MgRuP (Pnma) | r2SCAN | CIE L* 71 | a* coordinate in CIELAB color space 3 | b* value -2 | metric chroma C*ab 3
SrPtGa (P6_3/mmc, hexagonal) | r2SCAN | CIE L* 78 | a* coordinate in CIELAB color space -6 | b* value 0.00 | metric chroma C*ab 6
MnRh4Al5 (P4/mmm, tetragonal) | r2SCAN | CIE L* 74 | a* coordinate in CIELAB color space 3 | b* value 3 | metric chroma C*ab 4
Ta2NiGa3 (P63/mmc) | r2SCAN | CIE L* 76 | a* coordinate in CIELAB color space -3 | b* value 1 | metric chroma C*ab 3
TiTaAl6 (P4/mmm, tetragonal) | r2SCAN | CIE L* 78 | a* coordinate in CIELAB color space -1 | b* value -4 | metric chroma C*ab 4
NaPdHg (Imma, orthorhombic) | r2SCAN | CIE L* 82 | a* coordinate in CIELAB color space 0.00 | b* value 4 | metric chroma C*ab 4
La3Ni8Ga (R3m, rhombohedral) | r2SCAN | CIE L* 79 | a* coordinate in CIELAB color space 0.00 | b* value 2 | metric chroma C*ab 2
Ni8RhTe8 (Fm-3m, cubic) | r2SCAN | CIE L* 80 | a* coordinate in CIELAB color space -4 | b* value 13 | metric chroma C*ab 13
ThIn (Pbcm, orthorhombic) | r2SCAN | CIE L* 83 | a* coordinate in CIELAB color space -1 | b* value 3 | metric chroma C*ab 3
TaPt6Ag (P4/mmm, tetragonal) | r2SCAN | CIE L* 85 | a* coordinate in CIELAB color space -2 | b* value 0.00 | metric chroma C*ab 2
Pd2Zn13 (C2/m, monoclinic) | r2SCAN | CIE L* 86 | a* coordinate in CIELAB color space 1 | b* value 1 | metric chroma C*ab 2
YMnCuGe2 (I-4m2) | r2SCAN | CIE L* 74 | a* coordinate in CIELAB color space 1 | b* value 3 | metric chroma C*ab 3
Ba2AcPaN4 (P2/m, monoclinic) | r2SCAN | CIE L* 56 | a* coordinate in CIELAB color space 0.00 | b* value -3 | metric chroma C*ab 3
La2PdGa3Al4 (P-4m2, tetragonal) | r2SCAN | CIE L* 82 | a* coordinate in CIELAB color space -1 | b* value 4 | metric chroma C*ab 4
LaNiIn (Pnma, orthorhombic) | r2SCAN | CIE L* 79 | a* coordinate in CIELAB color space -2 | b* value 1 | metric chroma C*ab 2
CaLaPdZn (Amm2, orthorhombic) | r2SCAN | CIE L* 79 | a* coordinate in CIELAB color space -2 | b* value 7 | metric chroma C*ab 7